Relaxed structures from a DFT study of CH3C(N)NC adsorbed on Al/Ru-terminated RuAl(110)

They can include metastable forms and reference structures, such as a clean host or a free molecule. Learned potentials proposed many of the starting structures, and made any amorphous part.

A slab (Al32C3H3N2Ru32), relaxed in rev-vdW-DF2 with the first 32 atoms held:
72
Lattice="10.3674 0 0 -3.4558 9.7744 0 0 0 25" pbc="T T F"
Ru 0.864 1.222 6
Al 3.456 1.222 6
Ru 6.048 1.222 6
Al 8.639 1.222 6
Al 0 3.665 6
Ru 2.592 3.665 6
Al 5.184 3.665 6
Ru 7.776 3.665 6
Ru -0.864 6.109 6
Al 1.728 6.109 6
Ru 4.32 6.109 6
Al 6.912 6.109 6
Al -1.728 8.553 6
Ru 0.864 8.553 6
Al 3.456 8.553 6
Ru 6.048 8.553 6
Al 0 0 8.116
Ru 2.592 0 8.116
Al 5.184 0 8.116
Ru 7.776 0 8.116
Ru -0.864 2.444 8.116
Al 1.728 2.444 8.116
Ru 4.32 2.444 8.116
Al 6.912 2.444 8.116
Al -1.728 4.887 8.116
Ru 0.864 4.887 8.116
Al 3.456 4.887 8.116
Ru 6.048 4.887 8.116
Ru -2.592 7.331 8.116
Al 0 7.331 8.116
Ru 2.592 7.331 8.116
Al 5.184 7.331 8.116
Ru 0.86 1.225 10.213
Al 3.446 1.219 10.194
Ru 6.042 1.198 10.202
Al 8.657 1.209 10.238
Al 0.011 3.661 10.21
Ru 2.6 3.67 10.223
Al 5.171 3.675 10.241
Ru 7.796 3.679 10.202
Ru -0.865 6.108 10.202
Al 1.719 6.115 10.224
Ru 4.317 6.1 10.223
Al 6.91 6.119 10.194
Al 3.464 8.544 10.211
Al -1.725 8.551 10.223
Ru 0.865 8.554 10.202
Ru 6.044 8.556 10.213
Al 6.88 2.466 12.11
Ru 2.628 0.042 12.297
Al 5.175 0.007 12.331
Ru 0.827 4.866 12.302
Al 3.379 4.941 12.326
Al 8.629 4.894 12.33
Ru 7.748 7.283 12.297
Ru 2.599 7.373 12.302
Al -3.385 9.725 12.306
Ru 7.798 0.009 12.408
Al 1.691 2.435 12.355
Ru 9.505 2.421 12.407
Ru 4.309 2.484 12.438
Ru 6.006 4.884 12.438
Al -0.007 7.335 12.354
Al 5.178 7.369 12.356
N 7.903 1.747 13.566
C 5.639 3.343 13.661
N 6.254 2.909 14.737
C 7.345 2.144 14.757
H 8.093 0.65 16.093
C 7.958 1.741 16.059
H 8.957 2.195 16.156
H 7.333 2.064 16.898

A slab (Al32C3H3N2Ru32), relaxed in rev-vdW-DF2 with the first 32 atoms held:
72
Lattice="10.3674 0 0 -3.4558 9.7744 0 0 0 25" pbc="T T F"
Ru 0.864 1.222 6
Al 3.456 1.222 6
Ru 6.048 1.222 6
Al 8.639 1.222 6
Al 0 3.665 6
Ru 2.592 3.665 6
Al 5.184 3.665 6
Ru 7.776 3.665 6
Ru -0.864 6.109 6
Al 1.728 6.109 6
Ru 4.32 6.109 6
Al 6.912 6.109 6
Al -1.728 8.553 6
Ru 0.864 8.553 6
Al 3.456 8.553 6
Ru 6.048 8.553 6
Al 0 0 8.116
Ru 2.592 0 8.116
Al 5.184 0 8.116
Ru 7.776 0 8.116
Ru -0.864 2.444 8.116
Al 1.728 2.444 8.116
Ru 4.32 2.444 8.116
Al 6.912 2.444 8.116
Al -1.728 4.887 8.116
Ru 0.864 4.887 8.116
Al 3.456 4.887 8.116
Ru 6.048 4.887 8.116
Ru -2.592 7.331 8.116
Al 0 7.331 8.116
Ru 2.592 7.331 8.116
Al 5.184 7.331 8.116
Ru 0.866 1.224 10.219
Al 3.456 1.234 10.211
Ru 6.062 1.201 10.234
Al 8.673 1.269 10.187
Al -0.003 3.67 10.212
Ru 2.579 3.67 10.207
Al 5.172 3.66 10.204
Ru 7.772 3.67 10.226
Ru -0.857 6.108 10.22
Al 1.735 6.121 10.237
Ru 4.326 6.104 10.215
Al 6.925 6.106 10.212
Al -1.72 8.543 10.207
Al 3.421 8.494 10.165
Ru 0.862 8.563 10.231
Ru 6.047 8.56 10.213
Ru 4.376 9.702 12.218
Ru 2.563 0.007 12.3
Ru 4.248 2.503 12.302
Al 6.806 2.504 12.298
Ru 0.841 4.871 12.311
Ru 6.025 4.887 12.3
Ru -2.538 7.313 12.302
Al 5.277 7.266 12.307
Al -3.409 9.73 12.315
Al 5.073 0.094 12.356
Al 1.666 2.447 12.36
Al 8.636 4.861 12.377
Al 3.415 4.953 12.351
Al 0.057 7.335 12.372
Ru 2.684 7.425 12.436
Ru 9.397 2.356 12.492
C 8.136 1.288 13.648
N 3.001 9.182 13.62
C 6.639 0.055 14.794
N 7.524 1.087 14.806
H 1.505 8.936 15.773
C 2.446 9.441 16.028
H 3.056 8.737 16.62
H 5.708 0.548 16.651

A slab (Al32C3H3N2Ru32), relaxed in rev-vdW-DF2 with the first 32 atoms held:
72
Lattice="10.3674 0 0 -3.4558 9.7744 0 0 0 25" pbc="T T F"
Ru 0.864 1.222 6
Al 3.456 1.222 6
Ru 6.048 1.222 6
Al 8.639 1.222 6
Al 0 3.665 6
Ru 2.592 3.665 6
Al 5.184 3.665 6
Ru 7.776 3.665 6
Ru -0.864 6.109 6
Al 1.728 6.109 6
Ru 4.32 6.109 6
Al 6.912 6.109 6
Al -1.728 8.553 6
Ru 0.864 8.553 6
Al 3.456 8.553 6
Ru 6.048 8.553 6
Al 0 0 8.116
Ru 2.592 0 8.116
Al 5.184 0 8.116
Ru 7.776 0 8.116
Ru -0.864 2.444 8.116
Al 1.728 2.444 8.116
Ru 4.32 2.444 8.116
Al 6.912 2.444 8.116
Al -1.728 4.887 8.116
Ru 0.864 4.887 8.116
Al 3.456 4.887 8.116
Ru 6.048 4.887 8.116
Ru -2.592 7.331 8.116
Al 0 7.331 8.116
Ru 2.592 7.331 8.116
Al 5.184 7.331 8.116
Ru 0.855 1.228 10.207
Al 3.447 1.214 10.214
Ru 6.035 1.228 10.227
Al 8.645 1.197 10.223
Al 0.016 3.684 10.204
Ru 2.609 3.661 10.204
Al 5.195 3.69 10.234
Ru 7.788 3.672 10.211
Ru -0.879 6.116 10.203
Al 1.71 6.098 10.208
Ru 4.305 6.117 10.212
Al 6.891 6.101 10.204
Ru 0.865 8.539 10.2
Al -1.732 8.561 10.225
Al 3.459 8.561 10.217
Ru 6.039 8.551 10.233
Al 7.104 2.374 12.212
Ru 2.587 0.011 12.309
Ru -0.74 2.445 12.283
Al 1.797 2.468 12.337
Ru 4.325 2.491 12.337
Al -1.715 4.876 12.321
Ru 0.846 4.897 12.314
Al 3.401 4.933 12.297
Al -0.054 7.344 12.346
Ru 2.542 7.333 12.284
Ru 7.722 7.277 12.291
Al 1.699 9.772 12.307
Ru 6.007 4.905 12.43
Al 5.13 7.294 12.358
Al -3.444 9.741 12.361
Ru 4.319 9.741 12.511
N 5.971 3.127 13.522
C 7.132 0.716 14.08
C 5.918 2.594 14.752
N 6.579 1.404 14.973
H 4.592 4.05 15.584
C 5.309 3.291 15.92
H 6.102 3.797 16.498
H 4.821 2.573 16.591

A slab (Al32C3H3N2Ru32), relaxed in rev-vdW-DF2 with the first 32 atoms held:
72
Lattice="10.3674 0 0 -3.4558 9.7744 0 0 0 25" pbc="T T F"
Ru 0.864 1.222 6
Al 3.456 1.222 6
Ru 6.048 1.222 6
Al 8.639 1.222 6
Al 0 3.665 6
Ru 2.592 3.665 6
Al 5.184 3.665 6
Ru 7.776 3.665 6
Ru -0.864 6.109 6
Al 1.728 6.109 6
Ru 4.32 6.109 6
Al 6.912 6.109 6
Al -1.728 8.553 6
Ru 0.864 8.553 6
Al 3.456 8.553 6
Ru 6.048 8.553 6
Al 0 0 8.116
Ru 2.592 0 8.116
Al 5.184 0 8.116
Ru 7.776 0 8.116
Ru -0.864 2.444 8.116
Al 1.728 2.444 8.116
Ru 4.32 2.444 8.116
Al 6.912 2.444 8.116
Al -1.728 4.887 8.116
Ru 0.864 4.887 8.116
Al 3.456 4.887 8.116
Ru 6.048 4.887 8.116
Ru -2.592 7.331 8.116
Al 0 7.331 8.116
Ru 2.592 7.331 8.116
Al 5.184 7.331 8.116
Ru 0.869 1.217 10.217
Al 3.452 1.23 10.212
Ru 6.044 1.221 10.22
Al 8.644 1.231 10.217
Al -0.015 3.643 10.182
Ru 2.585 3.674 10.239
Al 5.185 3.66 10.214
Ru 7.767 3.669 10.211
Ru -0.858 6.104 10.209
Al 1.727 6.107 10.219
Ru 4.32 6.096 10.233
Al 6.911 6.11 10.206
Al -1.739 8.556 10.212
Ru 0.862 8.564 10.223
Al 3.466 8.558 10.175
Ru 6.047 8.554 10.203
Ru 2.553 0.028 12.296
Al 10.341 0.014 12.345
Al 1.745 2.427 12.349
Ru 4.345 2.427 12.303
Ru -0.843 2.48 12.307
Al -1.706 4.907 12.343
Ru 6.087 4.883 12.309
Ru 2.57 7.311 12.307
Al 5.165 7.334 12.322
Ru 7.743 7.327 12.299
Al -0.08 7.357 12.283
Ru 4.297 9.77 12.274
Al 6.933 2.438 12.355
Ru 0.889 4.872 12.385
Al 3.513 4.869 12.389
Al 5.175 0.006 12.46
C 1.953 5.976 13.638
N 1.111 8.342 13.609
N 1.516 6.406 14.83
C 1.048 7.654 14.797
H -0.729 8.351 15.734
C 0.344 8.246 15.969
H 0.725 9.258 16.175
H 0.458 7.609 16.852

A slab (Al32C3H3N2Ru32), relaxed in rev-vdW-DF2 with the first 32 atoms held:
72
Lattice="10.3674 0 0 -3.4558 9.7744 0 0 0 25" pbc="T T F"
Ru 0.864 1.222 6
Al 3.456 1.222 6
Ru 6.048 1.222 6
Al 8.639 1.222 6
Al 0 3.665 6
Ru 2.592 3.665 6
Al 5.184 3.665 6
Ru 7.776 3.665 6
Ru -0.864 6.109 6
Al 1.728 6.109 6
Ru 4.32 6.109 6
Al 6.912 6.109 6
Al -1.728 8.553 6
Ru 0.864 8.553 6
Al 3.456 8.553 6
Ru 6.048 8.553 6
Al 0 0 8.116
Ru 2.592 0 8.116
Al 5.184 0 8.116
Ru 7.776 0 8.116
Ru -0.864 2.444 8.116
Al 1.728 2.444 8.116
Ru 4.32 2.444 8.116
Al 6.912 2.444 8.116
Al -1.728 4.887 8.116
Ru 0.864 4.887 8.116
Al 3.456 4.887 8.116
Ru 6.048 4.887 8.116
Ru -2.592 7.331 8.116
Al 0 7.331 8.116
Ru 2.592 7.331 8.116
Al 5.184 7.331 8.116
Ru 0.86 1.225 10.213
Al 3.446 1.219 10.194
Ru 6.042 1.198 10.202
Al 8.658 1.209 10.238
Al 0.011 3.661 10.21
Ru 2.6 3.67 10.223
Al 5.171 3.674 10.24
Ru 7.796 3.679 10.202
Ru -0.865 6.108 10.202
Al 1.719 6.115 10.224
Ru 4.318 6.1 10.223
Al 6.911 6.119 10.193
Al 3.464 8.543 10.21
Al -1.725 8.55 10.223
Ru 0.865 8.554 10.202
Ru 6.044 8.556 10.213
Al 6.88 2.466 12.109
Ru 2.629 0.042 12.297
Al 5.175 0.006 12.33
Ru 0.826 4.866 12.303
Al 3.379 4.941 12.326
Al 8.63 4.894 12.331
Ru 7.748 7.283 12.297
Ru 2.599 7.372 12.302
Al -3.384 9.724 12.306
Ru 7.797 0.008 12.408
Al 1.691 2.435 12.356
Ru 9.504 2.421 12.407
Ru 4.309 2.484 12.438
Ru 6.006 4.883 12.438
Al -0.006 7.335 12.354
Al 5.179 7.369 12.355
N 7.903 1.744 13.566
C 5.64 3.342 13.662
N 6.255 2.907 14.737
C 7.344 2.139 14.757
H 8.011 0.621 16.107
C 7.947 1.719 16.058
H 8.974 2.108 16.14
H 7.35 2.089 16.899
